First-principles data

According to PBEsol on HSE06 geometries, La on Hf's site next to Y on Hf's site in HfZrO4 [Pc] (polar orthorhombic phase, Hf and Zr in alternate (001) planes, charge -1, spin 1/2, about C1 symmetry, nucleus: Hf with 7 O at 2.05 to 2.19 Å, 3.12 Å from the atom with the most spin) (remark: this charge is never the stable one; the isotropic part lacks core polarization) has an A_iso(¹⁷⁷Hf) of -7.57 MHz and a dipolar ¹⁷⁷Hf hyperfine coupling constant T (A∥ = a_iso + 2T) of -0.23 MHz.
According to DD-PBE0 on HSE06 geometries, N on O's site next to interstitial Li in monoclinic HfO2 [P21/c] (charge -1, spin 1/2, on the O site with 4 Hf at a mean 2.20 Å, about C1 symmetry, nucleus: Hf with 7 O at 2.11 to 2.26 Å and 1 Li at 2.80 Å, with the most spin) (remark: hardly checked against measurements for such a metal; this charge is never the stable one; the orbital term is left out, and may be large; the isotropic part lacks core polarization) has an A_iso(¹⁷⁷Hf) of -20.8 MHz and a dipolar ¹⁷⁷Hf hyperfine coupling constant T (A∥ = a_iso + 2T) of 6.87 MHz.
According to DD-PBE0 on HSE06 geometries, B on Si's site next to a vacancy of O in HfSiO4 [I41/amd] (charge +2, spin 1/2, about Cs symmetry, nucleus: Hf with 7 O at 2.08 to 2.25 Å, 2.25 Å from the atom with the most spin) (remark: the isotropic part lacks core polarization) has an A_iso(¹⁷⁷Hf) of -16.6 MHz and a dipolar ¹⁷⁷Hf hyperfine coupling constant T (A∥ = a_iso + 2T) of -0.84 MHz.